First-principles data

GeSe2 [P4_2/nmc, no. 137], spin-paired calculation by r²SCAN+rVV10 -> V/N 25.6 Å³ per atom